First-principles data

rev-vdW-DF2 gives XeF2 adsorbed on the clean Al(111) surface (coverage 0.91 per nm², reacted: split into Xe (unbound) and 2 × F (on Al), 2 Xe-F bonds opened) a shortest bond from adsorbate F to surface Al of 1.69 Å.

RPBE on r2SCAN geometries gives O-site Si (Si_{O}) in iridium dioxide (P42/mnm, No. 136) (chemical potentials bounded by the elemental phases or spontaneous vacancy formation, competing compounds not considered) (remark: not checked against measurements) a solution energy (Ir-rich, Si from bulk Si) of 1.96 eV and a solution energy (O-rich, Si from bulk Si) of 2.87 eV.

harmonic transition-state theory on rev-vdW-DF2 predicts that surface reaction SiH3CH3* → CH3* + SiH3* over Si-terminated tetragonal MoSi2(112) pre-covered by 16.9 F atoms per square nanometre (periodic surface cell of 1.24 square nanometres) (remark: this method missed its lab check on clean surfaces' barriers; the layer has a lower arrangement that the search missed; the surface itself rearranges; the layer rearranges into a higher form than its reference, and a lower one may exist; may include a further rebuilding of the surface) has a log10 of the reaction probability per collision from the gas (300 °C, if the layer doesn't block it) of -33.5.

DFT-r2SCAN predicts that C on Si's site next to Ti on Si's site in 4H-SiC (P63mc) (4H polytype, charge -1, C1 symmetry, local vibrational mode: the highest of 5, mostly of atoms other than the defect's C, in a phonon gap) (remark: its lab check passed, but had no case like this) has a harmonic wavenumber of 716 cm-1 and a harmonic wavenumber (96-site cell, one k-point) of 713 cm-1.